With DFT-r2SCAN, we obtain for BaN4Ni2 in Cmmm a size of the Ni NMR quadrupolar coupling C_Q of 11.2 MHz, a highest nuclear quadrupole resonance frequency of nickel of 5.98 MHz, an EFG tensor eigenvalue V_zz for N of -1.06 ×10²¹ V/m², an asymmetry parameter η of the N EFG tensor of 0.70, a size of the N NMR quadrupolar coupling C_Q of 0.522 MHz and a highest nuclear quadrupole resonance frequency of nitrogen of 0.483 MHz.
With DFT-r2SCAN, we obtain for InMgTiZn in Pmmm a size of the Ti NMR quadrupolar coupling C_Q of 3.72 MHz, a highest nuclear quadrupole resonance frequency of titanium of 0.717 MHz, an EFG tensor eigenvalue V_zz for Zn of 4.66 ×10²¹ V/m², an asymmetry parameter η of the Zn EFG tensor of 0.60, a size of the Zn NMR quadrupolar coupling C_Q of 13.8 MHz and a highest nuclear quadrupole resonance frequency of zinc of 3.89 MHz.
Calculations on BaCa(HPO4)2 in P21/c with DFT-r2SCAN yield a size of the Ca NMR quadrupolar coupling C_Q of 2.27 MHz and a highest nuclear quadrupole resonance frequency of calcium of 0.458 MHz.
With DFT-r2SCAN, we obtain for AgLa2Ni2 in P4/mbm a size of the Ni NMR quadrupolar coupling C_Q of 18.5 MHz, a highest nuclear quadrupole resonance frequency of nickel of 9.28 MHz, an EFG tensor eigenvalue V_zz for Ag of 7.55 ×10²¹ V/m² and an asymmetry parameter η of the Ag EFG tensor of 0.00.
Calculations on AsKPdRb in Ama2 with r²SCAN+rVV10 yield a size of the K NMR quadrupolar coupling C_Q of 2.09 MHz, a highest nuclear quadrupole resonance frequency of potassium of 1.05 MHz, an EFG tensor eigenvalue V_zz for As of 8.51 ×10²¹ V/m², an asymmetry parameter η of the As EFG tensor of 0.65, a size of the As NMR quadrupolar coupling C_Q of 64.0 MHz and a highest nuclear quadrupole resonance frequency of arsenic of 34.2 MHz.
Calculations on OSeTh in P4/nmm with DFT-r2SCAN yield a size of the O NMR quadrupolar coupling C_Q of 0.167 MHz, a highest nuclear quadrupole resonance frequency of oxygen of 0.050 MHz, an EFG tensor eigenvalue V_zz for Se of -3.17 ×10²¹ V/m² and an asymmetry parameter η of the Se EFG tensor of 0.00.
With r²SCAN+rVV10, we obtain for Cl7Cs2Ge2Rb in C2/m a size of the Rb NMR quadrupolar coupling C_Q of 2.89 MHz, a highest nuclear quadrupole resonance frequency of rubidium of 1.49 MHz, an EFG tensor eigenvalue V_zz for Ge of -4.85 ×10²¹ V/m², an asymmetry parameter η of the Ge EFG tensor of 0.64, a size of the Ge NMR quadrupolar coupling C_Q of 23.0 MHz and a highest nuclear quadrupole resonance frequency of germanium of 3.70 MHz.
With DFT-r2SCAN, we obtain for PrNdCu2O2S2 in P4mm a size of the O NMR quadrupolar coupling C_Q of 0.764 MHz and a highest nuclear quadrupole resonance frequency of oxygen of 0.228 MHz.
With DFT-r2SCAN, we obtain for Ni2ScSi in P63/mmc a size of the Ni NMR quadrupolar coupling C_Q of 7.93 MHz, a highest nuclear quadrupole resonance frequency of nickel of 3.97 MHz, an EFG tensor eigenvalue V_zz for Si of 4.79 ×10²¹ V/m² and an asymmetry parameter η of the Si EFG tensor of 0.00.
Calculations on BaCu2InSe4 in I-42m with r²SCAN+rVV10 yield a size of the Cu NMR quadrupolar coupling C_Q of 10.4 MHz, a highest nuclear quadrupole resonance frequency of copper of 5.18 MHz, an EFG tensor eigenvalue V_zz for In of -3.56 ×10²¹ V/m², an asymmetry parameter η of the In EFG tensor of 0.00, a size of the In NMR quadrupolar coupling C_Q of 66.4 MHz and a highest nuclear quadrupole resonance frequency of indium of 11.1 MHz.
Calculations on MgB in R-3m with DFT-r2SCAN yield a size of the B NMR quadrupolar coupling C_Q of 1.66 MHz and a highest nuclear quadrupole resonance frequency of boron of 0.831 MHz.
Calculations on CuGeLa2N in P21/m with DFT-r2SCAN yield a size of the Ge NMR quadrupolar coupling C_Q of 22.4 MHz, a highest nuclear quadrupole resonance frequency of germanium of 3.51 MHz, an EFG tensor eigenvalue V_zz for N of 0.58 ×10²¹ V/m², an asymmetry parameter η of the N EFG tensor of 0.43, a size of the N NMR quadrupolar coupling C_Q of 0.286 MHz and a highest nuclear quadrupole resonance frequency of nitrogen of 0.245 MHz.